[HSE06] PdMn7 (Fm-3m) (remark: doubtful): V/N = 17.1 A^3/atom
[GAM] Sc2AlN3 (I4/mmm), +1.5% uniaxial deformation along [001]: V/N = 10.8 A^3/atom
[r2SCAN] CdMgSSe (R3m), -1.5% isotropic strain within the (0001) plane: V/N = 25.3 A^3/atom
[PBEsol] Tl3In2P3S3 (Pmm2): V/N = 27.3 A^3/atom
[PET-MAD-S 1.6 (machine-learned potential)] Cs2RbSbF6 (R3): V/N = 22.1 A^3/atom
[r2SCAN] BaYAuTe3 (Cmcm): V/N = 32.3 A^3/atom
[PBEsol] CdZnTe2 (Pmm2), +1% biaxial strain in the (001) plane: V/N = 31.2 A^3/atom
[MS-PBEl] Nb2BAs (P63/mmc): V/N = 14.8 A^3/atom
[r2SCAN] GaAlB2Sb4 (Cm): V/N = 23.2 A^3/atom
[vdW-DF3-opt1] barium oxide (F-43m): V/N = 25.7 A^3/atom
[HSE06] Mg2Hg3Zn3S8 (P3m1): V/N = 22.8 A^3/atom
[PBEsol] SrLaS2F (P4/nmm): V/N = 23.5 A^3/atom